Calculated properties

rutile-type O2Zr [P42/mnm, #136], (001) facet, film 8.1 angstroms in thickness by GGA-PBEsol → surface energy 1.95 J/m² [measured: O2Zr (monoclinic, P21/c): mean surface energy = 2.9 J/m² (surface enthalpy, hydrated surface, averaged over facets, calorimetry on nanoparticles)]
MnCoSb4 [P2/m], (110) surface, 11.4 Å film by GGA-PBEsol → surface energy 0.90 J/m²
tetragonal ordered Cs0.6K0.4Cl [P4/mmm, #123], (110) facet, film 8.6 angstroms in thickness by PET-OMat-S (machine-learned potential) → surface energy 0.13 J/m²
WC-type NTa, (11-20) facet, film 5.9 angstroms in thickness by MACE-MPA-0 (machine-learned potential) → surface energy 2.63 J/m²